Calculated properties

r2SCAN run on amorphous InGaZnO4 (cooled at 270 K/ps), O atom (bonded to 2 Ga and 1 Zn; 3.79 Å from the defect) at an O vacancy (charge 0; the missing O was bonded to 2 In and 1 Ga; nearest metals Ga at 1.1 Å, In at 2.0 Å, In at 3.0 Å, Zn at 3.2 Å and In at 3.6 Å) (remark: not checked against measurements; a learned potential made the glass; includes a lasting rearrangement of the glass; with the core hole its sign may differ) finished: initial-state chemical shift of the O 1s binding energy from its mean in the defect-free film = -0.15 eV, ΔE_B(O 1s, initial state) with respect to the same site in the defect-free cell = -0.18 eV